Simulation summary

Formula & Symmetry & Case & Theory & Remark & p-orbital spin population in the atom's PAW sphere [electrons] \\
\hline
β-trisilicon tetranitride & - & V_N–Ge_Si center, charge -2, spin 1/2, on the N site with 3 Si at a mean 1.74 Å, about Cs symmetry, nucleus: N with 3 Si at 1.71 to 1.78 Å, 3.78 Å from the atom with the most spin, mean of 2 alike & HSE06 & - & 0.018 \\
α-quartz SiO2 & P3221 & C on O's site next to Ga on Si's site, charge 0, spin 1/2, about C1 symmetry, nucleus: O with 2 Si at 1.61 Å, 2.8 Å from the atom with the most spin & HSE06 & - & 0.010 \\
monoclinic hafnium(IV) oxide & - & As_O center, charge +2, spin 1/2, on the O site with 3 Hf at a mean 2.08 Å, about C1 symmetry, nucleus: O with 1 As at 1.91 Å and 3 Hf at 2.19 to 2.21 Å, 1.91 Å from the atom with the most spin & HSE06 & this charge is never the stable one & 0.043 \\
zincite (zinc monoxide) & - & V_Zn center, charge +1, spin 3/2, about C3v symmetry, nucleus: O with 3 Zn at 1.91 Å, 3.41 Å from the atom with the most spin & HSE06 & - & 0.105 \\
c-diindium trioxide & - & V_O–Mg_In center, charge +2, spin 1/2, on the In site with 6 O at a mean 2.19 Å, about C1 symmetry, nucleus: O with 1 Mg at 2.03 Å and 2 In at 2.26 to 2.27 Å, with the most spin & HSE06 & - & 0.526 \\
hexagonal gallium mononitride & - & Feᵢ center, charge +2, spin 2, about Cs symmetry, nucleus: N with 4 Ga at 1.97 to 2.00 Å, 2.45 Å from the atom with the most spin, mean of 2 alike & HSE06 & - & 0.032 \\
anatase titanium(IV) oxide & - & N_O center, charge 0, spin 1/2, about C2v symmetry, nucleus: N with 3 Ti at 1.98 to 2.07 Å, part of the defect and with the most spin & HSE06 & this charge is never the stable one & 0.524 \\
c-boron nitride & - & V_N center, charge 0, spin 1/2, about D2d symmetry, nucleus: N with 4 B at 1.53 to 1.56 Å, 1.53 Å from the atom with the most spin, mean of 8 alike & HSE06 & - & 0.007 \\
hafnon (hafnium(IV) silicate) & - & Al_Si center, charge +1, spin 1, about C2 symmetry, nucleus: O with 1 Si at 1.63 Å and 2 Hf at 2.11 to 2.32 Å, 2.75 Å from the atom with the most spin, mean of 2 alike & HSE06 & a lower, rearranged state exists & 0.032 \\
α-aluminum(III) oxide & No. 167 & Sb_Al center, charge -3, spin 1/2, about C1 symmetry, nucleus: O with 4 Al at 1.82 to 2.00 Å, 3.0 Å from the atom with the most spin & HSE06 & this charge is never the stable one & 0.033 \\
monoclinic InGaZnO₄ (indium gallium zinc oxide) & No. 10 & Pt_Ga center, Ga and Zn ordered in rows, charge 0, spin 1/2, about Cs symmetry, nucleus: O with 1 Ga at 1.83 Å, 1 Zn at 2.01 Å and 1 Pt at 2.02 Å, 2.02 Å from the atom with the most spin, mean of 2 alike & HSE06 & - & 0.031 \\
rock-salt magnesium monoxide & - & P_O center, charge 0, spin 1/2, about D3d symmetry, nucleus: O with 6 Mg at 2.09 to 2.18 Å, 3.01 Å from the atom with the most spin, mean of 6 alike & HSE06 & - & 0.033 \\